| crystal | symmetry | method | critical temperature for antiferromagnetic order [K] | mean-field critical temperature [K] | Θ_CW [K] | magnon band width [meV] | spin-wave velocity v_sw (maximum) [km/s] |
|---|---|---|---|---|---|---|---|
| CsCrSnSe4 | Pm, No. 6 | r2SCAN+rVV10 | 87 | 204 | 27 | 58 | 15 |